| formula | theory | remark | result |
|---|---|---|---|
| Ti3AlN(111) [Pm-3m] on a HfS2(0001) [P-3m1] substrate | r²SCAN+rVV10 with HSE06 band edges | this method failed a lab check: a barrier's change between two metals on one substrate | n-type SBH 0.19 eV; p-type SBH 1.65 eV |
| P4mm PbTiO3(100) on P42/mnm MgF2(110) | r²SCAN+rVV10 with HSE06 band edges | - | barrier height for holes going from PbTiO3 to MgF2 4.38 eV; barrier height for electrons going from MgF2 to PbTiO3 -2.39 eV |
| Si(100) contacted by HfSi2, with Bi segregated at the interface | r²SCAN with HSE06 band edges | this method failed its lab check | n-type SBH 0.20 eV; p-type SBH 0.92 eV |
| film of largely disordered TiZn on a-ZrO2 | r²SCAN with HSE06 band edges | a learned potential made the glass; doubtful | p-type SBH 4.17 eV |